DFT results

PBEsol on r²SCAN geometries run on interstitial Ti in amorphous Ru70Ta30, inserted into the largest voids, then relaxed, average over sites (remark: the same calculation in r2SCAN missed its lab check; a learned potential made the glass; some hops end in hardly any well; single hops understate the barrier to diffusion) finished: lowest barrier for a single hop = 1.72 eV
PBEsol on r²SCAN geometries run on interstitial Ir in amorphous TiB2, inserted into the largest voids, then relaxed, average over sites (remark: the same calculation in r2SCAN missed its lab check; a learned potential made the glass; the glass settled further at some sites; some hops end in hardly any well; single hops understate the barrier to diffusion) finished: lowest barrier for a single hop = 2.15 eV, insertion energy at the transition state of the easiest hop, with respect to bulk Ir = 0.96 eV
RPBE on r²SCAN geometries run on interstitial Mo in amorphous Ti35Al15N50, inserted into the largest voids, then relaxed, average over sites (remark: the same calculation in r2SCAN missed its lab check; a learned potential made the glass; the electronic state varies in some hops; single hops understate the barrier to diffusion) finished: lowest barrier for a single hop = 1.85 eV, insertion energy at the transition state of the easiest hop, with respect to bulk Mo = 3.30 eV
PBEsol on r²SCAN geometries run on interstitial Na in amorphous Ta75Si25, inserted into the largest voids, then relaxed, average over sites (remark: the same calculation in r2SCAN missed its lab check; a learned potential made the glass; single hops understate the barrier to diffusion) finished: lowest barrier for a single hop = 1.06 eV, insertion energy at the transition state of the easiest hop, with respect to bulk Na = 5.21 eV
PBEsol on r²SCAN geometries run on interstitial Au in amorphous Cu50Ta50, inserted into the largest voids, then relaxed, average over sites (remark: the same calculation in r2SCAN missed its lab check; a learned potential made the glass; single hops understate the barrier to diffusion) finished: lowest barrier for a single hop = 1.36 eV
RPBE on r²SCAN geometries run on interstitial Ir in amorphous Ta4N, inserted into the largest voids, then relaxed, average over sites (remark: the same calculation in r2SCAN missed its lab check; a learned potential made the glass; other atoms move most in some hops; single hops understate the barrier to diffusion) finished: lowest barrier for a single hop = 2.11 eV, insertion energy at the transition state of the easiest hop, with respect to bulk Ir = 0.85 eV
RPBE on r²SCAN geometries run on an extra Au atom in amorphous Ta50C25N25, relaxed from the largest voids, mean over sites (remark: the same calculation in r2SCAN missed its lab check; a learned potential made the glass; other atoms move most in some hops; single hops understate the barrier to diffusion) finished: lowest barrier for a single hop = 1.90 eV, insertion energy at the transition state of the easiest hop, with respect to bulk Au = 3.40 eV
r²SCAN run on interstitial Al in amorphous Hf41Si11N48, inserted into the largest voids, then relaxed, average over sites (remark: this method missed its lab check; a learned potential made the glass; single hops understate the barrier to diffusion) finished: lowest barrier for a single hop = 1.18 eV, insertion energy at the transition state of the easiest hop, with respect to bulk Al = 1.77 eV
r²SCAN run on interstitial Au in amorphous W2N, inserted into the largest voids, then relaxed, average over sites (remark: this method missed its lab check; a learned potential made the glass; other atoms move most in some hops; the glass settled further at some sites; single hops understate the barrier to diffusion) finished: lowest barrier for a single hop = 2.42 eV, insertion energy at the transition state of the easiest hop, with respect to bulk Au = 2.76 eV
PBEsol on r²SCAN geometries run on an extra Na atom in amorphous Ta36Si14N50, relaxed from the largest voids, mean over sites (remark: the same calculation in r2SCAN missed its lab check; a learned potential made the glass; the glass settled further at some sites; other atoms move most in some hops; single hops understate the barrier to diffusion) finished: lowest barrier for a single hop = 2.26 eV, insertion energy at the transition state of the easiest hop, with respect to bulk Na = 2.01 eV
RPBE on r²SCAN geometries run on interstitial K in amorphous Ru50Ta50, inserted into the largest voids, then relaxed, average over sites (remark: the same calculation in r2SCAN missed its lab check; a learned potential made the glass; single hops understate the barrier to diffusion) finished: lowest barrier for a single hop = 1.27 eV
PBEsol on r²SCAN geometries run on an extra Ag atom in amorphous Cu50Zr50, relaxed from the largest voids, mean over sites (remark: the same calculation in r2SCAN missed its lab check; a learned potential made the glass; other atoms move most in some hops; single hops understate the barrier to diffusion) finished: lowest barrier for a single hop = 0.96 eV
RPBE on r²SCAN geometries run on interstitial Al in amorphous Ru50Ta50, inserted into the largest voids, then relaxed, average over sites (remark: the same calculation in r2SCAN missed its lab check; a learned potential made the glass; single hops understate the barrier to diffusion) finished: lowest barrier for a single hop = 1.24 eV
r²SCAN run on interstitial Mo in amorphous TiSi, inserted into the largest voids, then relaxed, average over sites (remark: this method missed its lab check; a learned potential made the glass; other atoms move most in some hops; some hops end in hardly any well; single hops understate the barrier to diffusion) finished: lowest barrier for a single hop = 1.60 eV, insertion energy at the transition state of the easiest hop, with respect to bulk Mo = 1.63 eV
RPBE on r²SCAN geometries run on an extra Mo atom in amorphous Ta36Si14N50, relaxed from the largest voids, mean over sites (remark: the same calculation in r2SCAN missed its lab check; a learned potential made the glass; the electronic state varies in some hops; the glass settled further at some sites; single hops understate the barrier to diffusion) finished: lowest barrier for a single hop = 1.42 eV, insertion energy at the transition state of the easiest hop, with respect to bulk Mo = 2.19 eV
RPBE on r²SCAN geometries run on interstitial Au in amorphous Ru50Ta50, inserted into the largest voids, then relaxed, average over sites (remark: the same calculation in r2SCAN missed its lab check; a learned potential made the glass; single hops understate the barrier to diffusion) finished: lowest barrier for a single hop = 1.34 eV